Simulation summary

Formula	Case	Theory	Remark	Transition level above valence band of In0.5Ga0.5As (-1/-2) [eV]
As dangling bond (backed by one As, one Ga and one In) with added SH near the interface of Al2O3 on As-terminated In0.5Ga0.5As(001)	1.3 Å deep in In0.5Ga0.5As, measured from interface 2, its As-terminated (001) bottom face adjoining Al2O3	HISS	one site in one model; a metastable level in HSE06; a lower structure may be missing; the passivant doesn't stay bonded at the defect; the defect moves or rebonds away from this site; its depth differs with its charge; the same calculation in HSE06 missed its lab check	0.70